Calculated properties

* ordered Cd0.6Zn0.4Te0.2Se0.8 in Imm2, No. 44, n-type carriers: r2SCAN with spin–orbit coupling Seebeck coefficient at 300 K (doping 1e+18 per cm³) -209 μV/K, Seebeck coefficient at 300 K (doping 1e+19 per cm³) -70 μV/K
* SrCa2Te3 (strontium calcium telluride) in Immm, No. 71, holes in the valence band: HSE06 with spin–orbit coupling Seebeck coefficient at 300 K (doping 1e+18 per cm³) 451 μV/K, Seebeck coefficient at 300 K (doping 1e+19 per cm³) 259 μV/K, Seebeck coefficient at 300 K (doping 1e+20 per cm³) 96 μV/K, Seebeck coefficient at 300 K (doping 1e+21 per cm³) 25 μV/K